Calculated properties

anatase-phase TiO2 in which 1 Y and 1 Ta replace Ti atoms in a cell of 8 formula units (relaxed to zero stress, lowest-energy configuration sampled, SG P1) was studied in HSE06 on r2SCAN+rVV10 geometries (remark: not checked against measurements), where its calculated energy gap equals 3.66 eV.
SrTiO3 crystallized in a perovskite lattice (P-1 structure, constrained to the CaRuO3 lattice in the (111) film plane) was studied in HSE06 on r2SCAN+rVV10 geometries (remark: not checked against measurements), where its calculated energy gap equals 3.48 eV.
vacancy-compensated Ba-doped Pca2₁ HfO2, Ba on 6.25% of cation sites and vacancies on 3.12% of O sites ((001) thin film under +2% biaxial strain, one quasirandom Hf30Ba2O62 supercell) was studied in HSE06 on r2SCAN+rVV10 geometries (remark: not checked against measurements), where its calculated energy gap (counting any defect levels) equals 5.34 eV.
Within PBEsol, wz-GaN with Sc on 16.7% of all cation sites, ordered into alternate cation layers along c (Ga40Sc8N48 supercell, zero stress) (remark: the same calculation in HSE06 missed its lab check) is found to have a calculated energy gap (counting any defect levels) of 2.21 eV.
Within HSE06 on r2SCAN+rVV10 geometries, antipolar orthorhombic (Pbca) Hf0.5Zr0.5O2 with Y on 6.25% of the cation sites and compensating vacancies on 1.56% of the O sites (clamped to the polar phase's (001) plane at 0% biaxial strain, in its own lowest orientation, one quasi-random Hf15Zr15Y2O63 cell) (remark: not checked against measurements) is found to have a calculated energy gap (counting any defect levels) of 5.02 eV.
Within HSE06 on r2SCAN+rVV10 geometries, monoclinic (P21/c) ZrO2 with La on 6.25% of the cation sites and compensating vacancies on 1.56% of the O sites (clamped to the polar phase's (001) plane at -3% biaxial strain, in its own lowest orientation, one quasi-random Zr30La2O63 cell) (remark: not checked against measurements) is found to have a calculated energy gap (counting any defect levels) of 5.07 eV.
Within r²SCAN, wurtzite Al0.75Sc0.25N with charge-compensating vacancies on 4.17% of cation sites and 4.17% of N sites (unstressed, disorder represented by a single Al34Sc12N46 quasirandom cell) (remark: the same calculation in HSE06 missed its lab check) is found to have a calculated energy gap (counting any defect levels) of 2.03 eV.
the tetragonal polymorph of Hf0.5Zr0.5O2 (P42/nmc) with germanium replacing 6.25% of the host cations (coherent with the (001) plane of the polar phase at -2% biaxial strain, in its own most stable orientation, one SQS supercell (Hf15Zr15Ge2O64)) was studied in HSE06 on r2SCAN+rVV10 geometries (remark: not checked against measurements), where its calculated energy gap (counting any defect levels) equals 5.89 eV.
the 180° domain boundary on (21-30) in wurtzite CuI (stepped IDB* (a kink each 2½ cells), propagating through movement of those kinks) was studied in r2SCAN+rVV10 (remark: not checked against measurements; small changes of the gap are unreliable), where its calculated energy gap (of a single domain, on the supercell's k-mesh) equals 1.73 eV, its calculated energy gap (with the walls, on the supercell's k-mesh) equals 1.69 eV, its valence band maximum relative to that of a single domain equals -0.05 eV and its conduction band edge relative to a single domain's equals -0.08 eV.
Within r2SCAN+rVV10, the 180° domain boundary on (11-20) in wurtzite CdS (IDB in the armchair configuration) (remark: not checked against measurements; small changes of the gap are unreliable) is found to have a calculated energy gap (of a single domain, on the supercell's k-mesh) of 1.61 eV, a calculated energy gap (with the walls, on the supercell's k-mesh) of 1.63 eV, a valence band maximum relative to that of a single domain of 0.01 eV and a conduction band edge relative to a single domain's of 0.03 eV.
an anatase cell of 12 TiO2 units in which erbium replaces 2 of the titanium atoms and 1 oxygen atom is missing (relaxed to zero stress, lowest-energy configuration sampled, SG P1) was studied in r2SCAN+rVV10 (remark: not checked against measurements; 4f levels left out), where its calculated energy gap equals 3.10 eV.
Within PBEsol, ZrO2 in the polar orthorhombic Pca2_1 phase ((001) film, biaxial in-plane strain of +1%) (remark: not checked against measurements) is found to have a calculated energy gap of 3.87 eV.